First-principles data

At the r²SCAN level, W_Si–Si_i complex in tetragonal W5Si3 in I4/mcm (most stable configuration found) shows a Bader net charge of the tungsten atom in the antisite defect of 0.11 e and a Bader charge on the interstitial Si atom of -0.22 e.